Relaxed structures from a DFT study of Mo substituting for Si at the coincidence interface of tetragonal MoSi2(110) with O-terminated α-quartz SiO2(0001)

They can include metastable forms and reference structures, such as a clean host or a free molecule. Learned potentials proposed many of the starting structures, and made any amorphous part.

A periodic cell (Mo48O84Si128, net moment 1 μB), relaxed in r2SCAN with the first 48 atoms held:
260
Lattice="13.5521 0 0 6.7438 11.755 0 -0.2335 0.089 22.9267" pbc="T T T"
Si 16.516 5.208 0.252
Si 14.206 8.975 0.281
Si 16.353 10.419 0.336
Si 7.395 2.476 0.444
Si 11.933 5.32 0.374
Si 7.378 5.059 0.493
Si 9.69 6.48 0.521
Si 7.354 10.395 0.459
Si 11.919 10.469 0.474
Mo 9.691 11.632 0.635
Si 2.939 2.711 0.666
Mo 9.672 3.852 0.741
Mo 14.16 3.919 0.703
Mo 7.372 7.801 0.739
Mo 16.52 7.82 0.676
Mo 18.681 11.581 0.721
Si 5.207 1.284 0.845
Mo 5.17 3.839 0.82
Si 14.221 6.475 0.783
Mo 11.906 7.844 0.814
Mo 14.148 11.671 0.774
Si 9.551 1.259 0.918
Si 5.196 6.381 0.853
Si 9.777 9.135 0.862
Si 18.684 9.075 0.961
Si 13.561 1.619 1.105
Si 11.735 5.017 20.385
Si 16.52 6.663 20.63
Si 7.005 3.799 20.745
Si 12.997 10.16 20.708
Si 10.858 0.272 20.845
Si 2.146 1.629 20.866
O 11.549 3.495 20.899
Si 7.978 8.313 20.953
O 2.802 5.294 21.49
O 13.618 8.91 21.526
O 2.365 0.235 21.636
O 16.378 7.924 21.607
O 7.434 2.557 21.688
O 6.739 5.064 21.739
O 11.591 6.006 21.662
O 17.234 10.795 21.851
O 12.468 11.173 21.883
O 11.331 1.356 22
O 8.478 7.139 22.009
O 7.2 9.367 21.969
O 1.94 2.75 22.056
Si 11.523 3.014 22.494
Si 4.03 0.562 2.941
Mo 1.801 1.884 2.886
Si 8.579 3.205 2.908
Si 13.051 3.309 2.925
Si 6.305 4.481 2.925
Si 10.809 4.504 2.857
Si 15.311 4.53 2.896
Mo 8.557 5.829 2.94
Si 10.824 7.13 2.939
Si 15.355 7.146 2.919
Si 8.515 8.41 2.933
Si 13.063 8.453 2.915
Si 8.552 11.036 2.887
Si 13.072 11.019 2.901
Si 17.55 11.032 2.885
Si 8.535 0.551 3.006
Mo 6.291 1.891 3.01
Mo 10.837 1.871 2.988
Si 4.05 3.229 2.962
Mo 4.037 5.831 3.013
Mo 13.077 5.842 2.968
Si 6.313 7.117 2.974
Si 17.533 8.418 3.026
Mo 6.296 9.726 3.016
Mo 10.788 9.743 3.02
Mo 15.328 9.727 3.012
Si 13.07 0.472 3.066
Si 5.192 1.245 5.185
Si 0.672 1.26 5.209
Si 9.72 1.26 5.202
Si 2.895 2.546 5.181
Si 7.438 2.551 5.218
Si 11.942 2.56 5.213
Mo 14.204 3.847 5.199
Mo 5.169 3.856 5.224
Mo 9.694 3.864 5.208
Si 7.445 5.163 5.189
Si 11.95 5.169 5.225
Si 16.452 5.172 5.228
Si 9.665 6.45 5.176
Si 5.151 6.458 5.202
Si 14.18 6.466 5.194
Mo 7.42 7.77 5.241
Mo 11.937 7.768 5.227
Si 5.166 9.082 5.236
Si 9.681 9.083 5.198
Si 14.206 9.089 5.201
Si 7.41 10.368 5.228
Si 11.932 10.38 5.219
Si 16.432 10.377 5.207
Mo 9.649 11.71 5.208
Mo 14.182 11.694 5.236
Mo 18.707 11.685 5.246
Mo 16.45 7.771 5.265
Si 4.038 0.577 7.418
Mo 10.809 1.927 7.45
Si 4.054 3.207 7.449
Si 10.81 7.117 7.443
Si 8.569 0.61 7.456
Si 13.056 0.616 7.47
Mo 1.777 1.896 7.46
Mo 6.311 1.893 7.466
Si 8.584 3.213 7.499
Si 13.063 3.197 7.54
Si 6.3 4.497 7.476
Si 10.821 4.489 7.531
Si 15.313 4.501 7.511
Mo 4.035 5.81 7.466
Mo 8.554 5.796 7.488
Mo 13.085 5.815 7.514
Si 6.291 7.1 7.497
Si 15.283 7.102 7.531
Si 8.554 8.405 7.478
Si 13.068 8.417 7.479
Si 17.563 8.421 7.496
Mo 6.267 9.7 7.52
Mo 10.789 9.73 7.459
Mo 15.32 9.757 7.503
Si 8.52 11.026 7.473
Si 13.05 11.048 7.495
Si 17.575 11.07 7.512
Si 5.129 1.253 9.629
Si 2.941 2.458 9.649
Mo 5.149 3.846 9.605
Mo 9.592 11.665 9.648
Si 0.627 1.264 9.68
Si 9.77 1.309 9.705
Si 7.384 2.569 9.734
Si 12.056 5.034 9.727
Si 7.46 5.096 9.736
Si 2.956 5.208 9.699
Si 9.729 6.44 9.669
Mo 7.447 7.736 9.728
Mo 11.943 7.764 9.676
Mo 16.401 7.787 9.742
Si 9.725 9.047 9.723
Si 14.163 9.136 9.731
Mo 14.133 11.732 9.697
Mo 18.712 11.752 9.66
Mo 14.304 3.815 9.798
Mo 9.739 3.866 9.783
Si 5.143 6.429 9.768
Si 7.394 10.364 9.807
Si 11.846 10.378 9.75
Si 16.403 10.493 9.767
Mo 5.187 9.117 9.902
Mo 14.247 6.459 10.349
Mo 11.974 2.42 10.778
Si 6.764 0.572 11.915
O 10.03 3.685 11.945
Si 15.6 3.926 11.874
Si 7.638 6.721 11.916
Si 16.721 8.828 11.897
Si 8.992 11.334 11.924
Si 12.246 7.598 11.98
O 3.532 3.269 12.31
O 5.421 1.323 12.505
O 13.663 6.835 12.538
O 12.558 1.962 12.582
O 18.225 8.836 12.604
O 8.746 5.88 12.756
O 9.685 10.135 12.775
O 7.67 11.762 12.783
O 6.313 6.697 12.902
O 15.755 9.677 12.887
O 7.657 0.26 13.239
Si 9.412 4.444 13.219
O 15.289 4.831 13.204
Si 4.505 2.407 13.312
O 11.481 8.11 13.307
Si 13.422 0.997 13.55
Si 5.543 7.918 13.644
Si 14.365 6.008 13.811
Si 10.501 9.296 13.869
Si 15.235 10.806 13.93
O 8.216 3.62 14.008
O 5.539 3.382 14.074
O 3.5 1.603 14.297
O 10.579 4.826 14.291
O 6.699 8.835 14.314
O 12.397 0.105 14.439
O 14.389 1.866 14.538
O 15.343 7 14.633
O 11.499 10.338 14.588
O 13.168 5.399 14.667
O 4.474 7.306 14.68
O 16.505 11.443 14.661
O 9.393 8.569 14.774
O 14.186 10.08 14.918
Si 6.9 3.538 14.962
Si 2.254 1.828 15.326
Si 11.73 5.128 15.373
Si 7.904 8.696 15.4
Si 17.881 11.749 15.445
Si 16.686 7.102 15.564
Si 12.74 10.242 15.631
O 6.719 4.901 15.814
O 6.985 2.27 15.978
O 2.437 3.26 16.023
O 10.92 1.39 16.222
O 11.374 6.469 16.209
O 7.655 7.354 16.22
O 11.922 3.855 16.348
O 7.886 10.006 16.319
O 2.315 0.624 16.399
O 3.318 5.729 16.378
O 16.529 8.384 16.535
O 12.505 8.912 16.487
O 18.137 10.52 16.471
O 12.703 11.601 16.479
Si 7.267 5.958 16.904
Si 6.562 1.2 17.122
Si 2.693 4.425 17.103
Si 11.335 2.608 17.193
Si 11.951 7.589 17.224
Si 8.495 11.143 17.278
Si 17.335 9.482 17.43
O 8.617 5.352 17.544
O 14.817 4.841 17.734
O 7.918 0.785 17.916
O 10.014 3.121 17.979
O 6.1 6.291 17.972
O 13.236 7 17.994
O 5.389 1.793 18.069
O 12.483 2.063 18.197
O 3.748 3.893 18.193
O 10.719 8.067 18.164
O 9.701 10.539 18.178
O 7.255 11.648 18.167
O 4.887 8.7 18.328
O 16.237 10.338 18.27
Si 9.356 4.444 18.65
Si 14.173 5.927 18.752
Si 4.536 2.772 19.049
Si 5.555 7.389 19.039
Si 15.334 11.504 18.963
Si 13.246 0.94 19.075
Si 10.347 9.351 19.081
O 10.565 5.312 19.299
O 15.387 6.703 19.464
O 8.227 4.041 19.722
O 13.215 5.128 19.764
O 11.719 9.821 19.778
O 14.134 10.838 19.796
O 9.575 0.614 19.934
O 3.431 1.959 19.917
O 4.436 6.673 19.931
O 6.863 7.825 19.904
O 18.895 11.815 19.902
O 0.764 1.676 20.028
O 5.61 3.51 19.99
O 9.247 8.918 20.189

A slab (Mo48O84Si128, net moment 2.9 μB), relaxed in r2SCAN with the first 48 atoms held:
260
Lattice="13.5521 0 0 6.7438 11.755 0 0 0 35.76" pbc="T T F"
Si 11.735 5.017 15.068
Si 16.52 6.663 15.313
Si 7.005 3.799 15.428
Si 12.997 10.16 15.391
Si 10.858 0.272 15.528
Si 2.146 1.629 15.549
O 11.549 3.495 15.582
Si 7.978 8.313 15.636
O 16.354 5.294 16.173
O 13.618 8.91 16.209
O 2.365 0.235 16.319
O 11.591 6.006 16.345
O 16.378 7.924 16.29
O 7.434 2.557 16.372
O 6.739 5.064 16.422
O 17.234 10.795 16.534
O 12.468 11.173 16.567
O 11.331 1.356 16.683
O 1.94 2.75 16.739
O 8.478 7.139 16.692
O 7.2 9.367 16.652
Si 11.523 3.014 17.177
Si 16.282 5.297 17.862
Si 13.972 9.064 17.891
Si 16.12 10.508 17.946
Si 11.7 5.409 17.984
Si 7.162 2.565 18.054
Si 7.144 5.148 18.103
Si 9.457 6.569 18.131
Si 7.121 10.484 18.069
Si 11.685 10.558 18.084
Mo 9.457 11.721 18.245
Si 2.705 2.8 18.276
Mo 13.926 4.008 18.313
Mo 7.139 7.89 18.349
Mo 16.287 7.909 18.286
Mo 18.447 11.67 18.331
Mo 7.171 0.005 18.384
Mo 4.936 3.928 18.43
Mo 9.439 3.941 18.351
Si 13.987 6.564 18.393
Mo 11.673 7.933 18.424
Si 9.317 1.348 18.528
Si 4.974 1.372 18.454
Si 4.962 6.47 18.463
Si 9.544 9.224 18.472
Si 18.451 9.164 18.571
Si 13.327 1.708 18.715
O 4.01 2.949 6.504
O 4.978 1.694 6.684
O 5.43 7.739 6.849
O 13.777 0.624 6.862
O 8.919 5.312 6.885
O 11.01 8.504 6.966
O 15.113 11.375 7.111
O 15.075 5.348 7.189
O 7.627 11.17 7.71
Si 4.431 2.484 7.995
O 8.366 6.207 8.111
O 17.596 9.546 8.065
O 11.45 7.615 8.238
O 15.633 4.367 8.337
Si 5.095 8.265 8.332
Si 9.087 4.779 8.402
O 16.237 9.177 8.431
Si 13.546 0.548 8.46
Si 10.58 8.977 8.452
Si 15.377 10.637 8.486
Si 14.602 5.573 8.723
O 5.468 3.346 8.866
O 3.419 1.704 8.967
O 8.162 3.589 8.966
O 9.077 8.894 8.963
O 12.121 0.214 9.08
O 10.517 4.706 9.11
O 6.398 8.838 9.106
O 13.122 5.21 9.181
O 11.347 10.199 9.18
O 4.348 7.21 9.312
O 14.044 10.126 9.269
O 14.309 1.58 9.433
O 16.228 11.612 9.481
O 15.198 6.771 9.616
Si 6.767 3.548 9.795
Si 7.783 8.754 9.907
Si 11.769 5.091 10.046
Si 2.24 1.772 10.059
Si 12.688 10.221 10.106
Si 10.925 0.047 10.151
Si 16.659 7.014 10.31
O 6.628 4.957 10.573
O 7.831 7.36 10.728
O 6.848 2.324 10.841
O 2.299 3.208 10.78
O 11.477 6.48 10.829
O 10.853 1.416 11.002
O 7.867 9.996 10.951
O 12.665 11.58 10.991
O 2.451 0.576 11.137
O 11.971 3.875 11.103
O 3.41 5.646 11.135
O 12.577 8.935 11.084
O 17.999 10.537 11.126
O 16.55 8.272 11.333
Si 7.287 6.074 11.528
Si 6.497 1.089 11.807
Si 2.718 4.364 11.816
Si 12.038 7.62 11.831
Si 11.323 2.638 11.919
Si 8.499 11.105 11.93
Si 17.296 9.471 12.122
O 8.594 5.431 12.246
O 14.876 4.828 12.495
O 7.879 0.685 12.565
O 6.132 6.503 12.574
O 13.29 7.016 12.647
O 10.002 3.187 12.687
O 10.801 8.071 12.795
O 7.251 11.662 12.803
O 5.358 1.565 12.869
O 12.452 2.075 12.943
O 3.793 3.759 12.85
O 9.65 10.471 12.884
O 16.195 10.282 13.002
O 18.442 8.82 13.081
Si 9.336 4.508 13.334
Si 14.185 5.94 13.437
Si 15.328 11.481 13.645
Si 13.248 0.926 13.744
Si 4.566 2.671 13.743
Si 5.538 7.473 13.714
Si 10.364 9.306 13.743
O 10.548 5.352 14.018
O 15.357 6.734 14.196
O 8.23 4.088 14.431
O 13.206 5.15 14.446
O 11.713 9.812 14.478
O 14.146 10.861 14.539
O 12.171 0.049 14.614
O 9.581 0.608 14.608
O 4.424 6.691 14.581
O 6.829 7.839 14.638
O 14.325 1.654 14.71
O 3.458 1.942 14.671
O 5.636 3.469 14.653
O 9.279 8.841 14.87
Mo 1.566 1.971 20.507
Si 8.337 3.29 20.509
Si 12.813 3.394 20.534
Si 6.066 4.567 20.54
Si 10.571 4.591 20.458
Si 15.075 4.617 20.505
Si 10.587 7.225 20.547
Si 15.12 7.237 20.522
Si 8.281 8.504 20.546
Si 12.828 8.549 20.522
Si 8.317 11.128 20.506
Si 12.835 11.11 20.515
Si 17.314 11.126 20.5
Si 8.297 0.641 20.62
Si 3.796 0.653 20.56
Mo 6.053 1.974 20.629
Mo 10.599 1.962 20.604
Si 3.813 3.316 20.573
Mo 3.801 5.923 20.618
Mo 8.319 5.918 20.551
Mo 12.837 5.933 20.567
Si 6.078 7.208 20.584
Si 17.303 8.514 20.622
Mo 6.066 9.821 20.627
Mo 10.552 9.838 20.639
Mo 15.092 9.82 20.627
Si 12.837 0.568 20.683
Mo 2.67 0.046 22.845
Si 4.946 1.332 22.813
Si 9.479 1.341 22.806
Si 13.989 1.353 22.831
Si 2.662 2.638 22.806
Si 7.189 2.631 22.834
Si 11.708 2.644 22.849
Mo 4.929 3.941 22.836
Mo 9.454 3.94 22.812
Mo 13.969 3.94 22.805
Si 7.201 5.255 22.789
Si 11.712 5.262 22.789
Si 16.222 5.253 22.826
Si 9.429 6.548 22.774
Si 4.918 6.551 22.812
Si 13.944 6.567 22.768
Mo 11.703 7.868 22.83
Mo 16.222 7.868 22.846
Si 9.442 9.176 22.819
Si 13.963 9.185 22.816
Si 18.491 9.178 22.829
Si 16.199 10.469 22.828
Mo 7.207 0.028 22.869
Mo 11.721 0.032 22.857
Mo 7.182 7.86 22.852
Si 7.179 10.461 22.871
Si 11.699 10.476 22.852
Si 10.557 4.598 25.035
Si 10.6 7.233 25.035
Si 15.097 7.24 24.994
Si 3.783 0.653 25.082
Si 8.323 0.698 25.111
Si 12.836 0.679 25.095
Mo 1.548 2.001 25.086
Mo 6.05 1.987 25.1
Mo 10.594 2.017 25.128
Si 3.804 3.289 25.133
Si 8.327 3.303 25.067
Si 6.035 4.574 25.063
Si 15.083 4.598 25.09
Mo 3.797 5.891 25.063
Mo 8.323 5.898 25.064
Mo 12.842 5.911 25.056
Si 6.065 7.21 25.129
Si 8.308 8.487 25.12
Si 17.403 8.534 25.08
Mo 6.052 9.814 25.092
Mo 10.555 9.816 25.079
Mo 15.076 9.829 25.12
Si 8.291 11.114 25.126
Si 17.351 11.128 25.112
Si 12.815 3.307 25.204
Si 12.844 8.545 25.166
Si 12.828 11.119 25.159
Si 13.904 1.536 27.242
Si 7.116 5.173 27.233
Si 11.669 5.226 27.201
Si 9.514 6.598 27.25
Si 14.06 6.697 27.207
Mo 16.279 7.955 27.182
Mo 7.178 0.066 27.329
Mo 11.72 0.099 27.284
Si 4.868 1.183 27.324
Si 7.215 2.672 27.286
Mo 4.915 3.892 27.349
Mo 9.462 3.998 27.273
Si 16.276 5.444 27.331
Mo 7.198 7.717 27.344
Mo 11.771 7.817 27.31
Si 16.22 10.621 27.32
Mo 9.334 11.704 27.303
Si 9.493 1.412 27.433
Si 2.681 2.454 27.364
Mo 13.956 4.096 27.365
Si 4.923 6.577 27.362
Si 9.505 9.13 27.353
Si 7.129 10.204 27.357
Si 11.655 10.406 27.416
Mo 11.694 2.674 27.81
Mo 14.057 9.232 27.915
Mo 18.349 9.146 28.045
Si 0.375 0.065 29.045
Si 2.659 3.962 29.082
Si 8.332 5.842 29.11
Si 12.809 5.998 29.122
Si 5.994 2.053 29.169
Si 16.092 9.278 29.367

A slab (Mo47O84Si129, net moment 1.5 μB), relaxed in r2SCAN with the first 48 atoms held:
260
Lattice="13.5521 0 0 6.7438 11.755 0 0 0 35.76" pbc="T T F"
Si 11.735 5.017 15.068
Si 16.52 6.663 15.313
Si 7.005 3.799 15.428
Si 12.997 10.16 15.391
Si 10.858 0.272 15.528
Si 2.146 1.629 15.549
O 11.549 3.495 15.582
Si 7.978 8.313 15.636
O 16.354 5.294 16.173
O 13.618 8.91 16.209
O 2.365 0.235 16.319
O 11.591 6.006 16.345
O 16.378 7.924 16.29
O 7.434 2.557 16.372
O 6.739 5.064 16.422
O 17.234 10.795 16.534
O 12.468 11.173 16.567
O 11.331 1.356 16.683
O 1.94 2.75 16.739
O 8.478 7.139 16.692
O 7.2 9.367 16.652
Si 11.523 3.014 17.177
Si 16.282 5.297 17.862
Si 13.972 9.064 17.891
Si 16.12 10.508 17.946
Si 11.7 5.409 17.984
Si 7.162 2.565 18.054
Si 7.144 5.148 18.103
Si 9.457 6.569 18.131
Si 7.121 10.484 18.069
Si 11.685 10.558 18.084
Mo 9.457 11.721 18.245
Si 2.705 2.8 18.276
Mo 13.926 4.008 18.313
Mo 7.139 7.89 18.349
Mo 16.287 7.909 18.286
Mo 18.447 11.67 18.331
Mo 7.171 0.005 18.384
Mo 4.936 3.928 18.43
Mo 9.439 3.941 18.351
Si 13.987 6.564 18.393
Mo 11.673 7.933 18.424
Si 9.317 1.348 18.528
Si 4.974 1.372 18.454
Si 4.962 6.47 18.463
Si 9.544 9.224 18.472
Si 18.451 9.164 18.571
Si 13.327 1.708 18.715
O 4.013 2.942 6.504
O 4.98 1.687 6.687
O 13.78 0.62 6.864
O 8.921 5.309 6.886
O 5.437 7.736 6.851
O 11.011 8.505 6.965
O 15.115 11.376 7.112
O 15.074 5.349 7.189
O 7.629 11.167 7.714
Si 4.432 2.48 7.996
O 8.366 6.203 8.111
O 17.595 9.543 8.064
O 11.45 7.614 8.236
O 15.632 4.367 8.336
Si 5.094 8.263 8.331
Si 9.086 4.777 8.403
O 16.236 9.175 8.429
Si 13.547 0.545 8.462
Si 10.579 8.975 8.452
Si 15.377 10.635 8.486
Si 14.601 5.572 8.723
O 5.468 3.343 8.867
O 3.418 1.702 8.967
O 8.162 3.586 8.967
O 9.076 8.89 8.96
O 12.12 0.212 9.079
O 10.515 4.704 9.113
O 6.396 8.836 9.109
O 13.12 5.21 9.179
O 11.345 10.195 9.183
O 4.346 7.207 9.309
O 14.043 10.124 9.267
O 14.308 1.578 9.436
O 16.227 11.608 9.484
O 15.196 6.769 9.617
Si 6.767 3.547 9.796
Si 7.783 8.753 9.907
Si 11.769 5.091 10.047
Si 2.24 1.772 10.06
Si 12.687 10.22 10.106
Si 10.925 0.047 10.152
Si 16.658 7.014 10.31
O 6.629 4.959 10.57
O 7.831 7.362 10.733
O 6.846 2.326 10.845
O 2.298 3.21 10.777
O 11.477 6.481 10.828
O 7.869 9.999 10.947
O 10.853 1.419 10.998
O 12.666 11.581 10.988
O 2.452 0.578 11.14
O 11.973 3.877 11.105
O 3.409 5.647 11.137
O 12.578 8.937 11.088
O 18 10.54 11.13
O 16.551 8.274 11.331
Si 7.287 6.073 11.529
Si 6.498 1.088 11.808
Si 2.72 4.363 11.816
Si 12.04 7.62 11.831
Si 11.324 2.638 11.918
Si 8.5 11.105 11.93
Si 17.297 9.471 12.123
O 8.594 5.429 12.245
O 14.88 4.823 12.501
O 7.882 0.682 12.562
O 6.132 6.5 12.576
O 13.293 7.012 12.643
O 10.002 3.186 12.688
O 3.8 3.755 12.844
O 10.804 8.069 12.797
O 7.251 11.66 12.804
O 5.362 1.559 12.875
O 12.452 2.073 12.942
O 9.651 10.469 12.882
O 16.196 10.279 13.005
O 18.443 8.818 13.08
Si 9.337 4.507 13.334
Si 14.187 5.938 13.437
Si 15.329 11.479 13.645
Si 13.248 0.925 13.744
Si 4.568 2.669 13.743
Si 5.538 7.472 13.715
Si 10.365 9.305 13.743
O 10.548 5.351 14.017
O 15.357 6.734 14.196
O 8.23 4.088 14.431
O 13.206 5.15 14.447
O 11.714 9.811 14.478
O 14.146 10.863 14.54
O 12.171 0.048 14.615
O 9.581 0.607 14.607
O 4.425 6.691 14.582
O 6.83 7.838 14.637
O 14.325 1.653 14.71
O 3.457 1.943 14.67
O 5.636 3.469 14.654
O 9.279 8.84 14.87
Mo 1.569 1.973 20.504
Si 8.337 3.29 20.511
Si 12.815 3.398 20.529
Si 6.066 4.567 20.542
Si 10.572 4.594 20.46
Si 15.079 4.619 20.504
Mo 8.317 5.918 20.55
Si 10.586 7.222 20.545
Si 15.122 7.237 20.528
Si 8.281 8.502 20.543
Si 12.828 8.548 20.525
Si 8.318 11.127 20.502
Si 12.837 11.111 20.517
Si 17.314 11.125 20.499
Si 8.298 0.642 20.62
Si 3.799 0.655 20.558
Mo 6.055 1.974 20.628
Mo 10.6 1.961 20.597
Si 3.818 3.319 20.577
Mo 3.802 5.923 20.621
Mo 12.84 5.935 20.571
Si 6.075 7.205 20.584
Si 17.301 8.512 20.631
Mo 6.064 9.818 20.625
Mo 10.555 9.838 20.637
Mo 15.092 9.82 20.627
Si 12.84 0.565 20.676
Mo 2.674 0.043 22.835
Mo 11.727 0.025 22.845
Si 4.953 1.336 22.816
Si 9.48 1.341 22.815
Si 13.993 1.353 22.818
Si 2.671 2.642 22.8
Si 7.189 2.632 22.837
Si 11.713 2.647 22.826
Mo 4.932 3.944 22.845
Mo 9.458 3.943 22.797
Mo 13.973 3.941 22.801
Si 7.198 5.25 22.8
Si 11.713 5.265 22.802
Si 16.227 5.258 22.838
Si 4.914 6.546 22.818
Si 9.432 6.546 22.779
Si 13.952 6.566 22.786
Mo 7.176 7.867 22.843
Mo 11.697 7.869 22.829
Si 9.442 9.174 22.81
Si 13.964 9.182 22.812
Si 18.482 9.175 22.842
Si 11.699 10.48 22.848
Si 16.197 10.467 22.82
Mo 7.205 0.029 22.873
Mo 16.218 7.864 22.866
Si 7.177 10.463 22.851
Si 8.34 3.299 25.044
Mo 8.313 5.894 25.036
Si 3.788 0.657 25.075
Si 8.329 0.693 25.136
Si 12.834 0.691 25.077
Mo 1.567 1.991 25.057
Mo 6.059 1.982 25.119
Mo 10.599 1.998 25.067
Si 3.826 3.301 25.146
Si 6.051 4.579 25.124
Si 10.564 4.585 25.05
Si 15.108 4.601 25.071
Mo 3.795 5.894 25.092
Mo 12.856 5.912 25.062
Si 6.042 7.2 25.098
Si 10.571 7.216 25.082
Si 15.091 7.243 25.07
Si 8.305 8.489 25.077
Si 12.804 8.514 25.097
Si 17.373 8.53 25.133
Mo 6.03 9.816 25.114
Mo 10.551 9.822 25.077
Mo 15.079 9.835 25.116
Si 8.292 11.119 25.106
Si 17.357 11.14 25.09
Si 12.818 3.309 25.165
Si 12.83 11.143 25.163
Si 13.897 1.54 27.18
Mo 9.469 3.985 27.236
Si 11.649 5.27 27.238
Mo 7.138 7.791 27.221
Mo 11.683 7.84 27.248
Mo 11.772 0.053 27.293
Si 4.878 1.174 27.331
Si 2.68 2.471 27.326
Si 7.28 2.68 27.276
Mo 14.011 4.027 27.284
Si 7.229 5.247 27.313
Si 9.377 6.546 27.335
Mo 16.24 8.002 27.282
Si 9.443 9.096 27.335
Si 16.239 10.671 27.298
Mo 9.325 11.724 27.289
Mo 7.217 0.077 27.357
Si 9.592 1.425 27.363
Mo 4.932 3.861 27.404
Si 16.207 5.483 27.358
Si 4.92 6.54 27.413
Si 13.918 6.606 27.377
Si 13.892 9.251 27.374
Si 7.172 10.251 27.367
Si 11.579 10.403 27.382
Mo 18.395 9.174 27.744
Mo 11.758 2.764 28.036
Si 0.384 0.147 29.036
Si 6.021 2.086 29.142
Si 2.676 3.954 29.066
Si 15.455 9.503 29.228
Si 12.86 5.252 29.318
Si 10.647 4.378 29.477
